| compound | symmetry | case | theory | remark | result |
|---|---|---|---|---|---|
| diffusion of the Co self-interstitial along the coincidence interface of Si-terminated CoSi2(111) with N-terminated wurtzite AlN(000-1) | - | 9:13 coincidence cell, rotation angle 13.9°, AlN strained by 0.7% and 0.7% | GGA-PBEsol | the same calculation in r2SCAN missed its lab check; an idealized interface | segregation energy from the same defect in bulk CoSi2 (negative if bound) 0.16 eV |
| β-Si<sub>3</sub>N<sub>4</sub>(0001) terminated with 6.0 NH<sub>2</sub> and 6.0 NH groups per nm² | - | reaction N-SiCl3* + NH3 → N-SiCl2(NH2)* + HCl (co-reactant's ligand exchange; following N-H* + SiCl4 → N-SiCl3* + HCl; the grafted Si is bonded to one NH of the surface), surface supercell of 1.50 nm² | transition-state theory on ωB97M-V//r2SCAN+rVV10 | r2SCAN+rVV10 missed its lab check on barriers; the products lie above the transition state | log10 of the rate constant of crossing the barrier in s⁻¹ (from the adsorbed state, 300 °C) 8.5 |
| NiAl | Pm-3m | Si on Ni's site at the antiphase boundary on (110), with a shift of 1/2[1-11], after sliding sideways from the ideal structure | PBEsol on r2SCAN geometries | not checked against measurements | segregation energy (on the site nearest the fault plane, negative if bound) -0.725 eV |
| clean Ge(001)-(2×1) surface | - | reaction N (adatom) + Ge (top layer) → N (top layer) + Ge (adatom) (incorporation of an adatom), surface supercell of 2.56 nm² | r2SCAN+rVV10 | includes a rearrangement of the surface | mean length of the N atom's bonds to the host (in the top layer) 1.92 Å |
| Ti3B4 | Immm | r2SCAN structure, axes a < b < c | LAK | - | product ρλ of resistivity and mean free path (constant mean free path, along a) 8.68 ×10⁻¹⁶ Ω m²; product ρλ of resistivity and mean free path (constant mean free path, along b) 19.6 ×10⁻¹⁶ Ω m²; product ρλ of resistivity and mean free path (constant mean free path, along c) 22.2 ×10⁻¹⁶ Ω m²; product ρλ of resistivity and mean free path (constant mean free path, from the conductivity's mean over directions) 14.2 ×10⁻¹⁶ Ω m² |
| dried a-SiO<sub>2</sub> with strained, exposed Si atoms and 1.4 free OH groups per nm² | - | C atom (in C4H10Al; bonded to 2 H, C and Al; one of 2 alike) of reacted AlEt3 (split into C4H10Al (on O) and C2H5 (on Si)), adsorbate coverage of 0.69 per nm² | r2SCAN on r2SCAN+rVV10 geometries | one small patch, and a learned potential made the glass; the surface is metastable, as it has a lower form; other products may be lower | Bader charge of C (ground state) -0.62 e; Bader charge of C (with the core hole, counting its charge) -1.35 e; adsorbate's gain of Bader electrons with the core hole (which overstates the charge transfer) 0.08 |
| free-standing rutile (P42/mnm) TiO<sub>2</sub>(100) slab with 6 cation layers | - | 2×2 lateral supercell (A = 54 Å²), top and bottom surfaces each carrying 3 HCl | one-shot HSE06 on r2SCAN+rVV10 orbitals and geometries | not checked against measurements; sensitive to the arrangement of H; one-shot gaps come out too wide in this compound; the k-mesh can miss a band edge | electron affinity (face with the higher vacuum level) 5.03 eV; electron affinity (face with the lower vacuum level) 4.97 eV; theoretical band gap (counting any surface states) 3.6 eV |
| amorphous InGaZnO4 of low density (5.53 g/cm³) | - | Ga atom (bonded to 4 O at 1.83 to 1.85 Å), defect-free, quenched sample 4 | r2SCAN with semicore states | such values missed their lab check; a learned potential made the glass | quadrupole coupling C_Q of ⁷¹Ga -9.1 MHz |
| the product complex of the gas-phase ligand exchange B(CH3)3 + AlCl3 → BCl(CH3)2 + Al(CH3)Cl2 | - | singlet | ωB97M-V//ωB97X-D3(BJ) | not checked against measurements | enthalpy at 298 K relative to the separated reactants -3.0 kJ/mol |
| the gas-phase dissociative ionization e⁻ + SeF6 → SeF5 + F⁺ + 2 e⁻ | - | - | CCSD(T)//ωB97X-D3(BJ) | not checked against measurements | thermochemical threshold energy at 0 K 21.29 eV |
| MoO2Cl2 adsorbed on Si-terminated tetragonal MoSi2(112) precovered with 4.8 Cl per nm² | - | 1.24 nm² cell | optB88-vdW//rev-vdW-DF2 | the same calculation in rev-vdW-DF2 missed its lab check on clean surfaces; the surface itself rearranges; the layer rearranges into a higher form than its reference, and a lower one may exist; an adsorbed state may be short-lived | change in adsorption energy from the clean surface (positive if weaker) 1.40 eV |
| conversion of aqueous [In(C<sub>6</sub>H<sub>5</sub>O<sub>2</sub>)(H<sub>2</sub>O)<sub>5</sub>]²⁺ to [In(C<sub>6</sub>H<sub>4</sub>O<sub>2</sub>)(H<sub>2</sub>O)<sub>4</sub>]⁺ and H⁺ accompanied by loss of one H<sub>2</sub>O | - | ligand, in any protonation state: catecholate | ωB97M-V/C-PCM//B3LYP-D4 with no outer waters and a literature proton hydration energy | the same calculation in ωB97M-V/SMD missed its lab check | pKa at 25 °C -7.9 |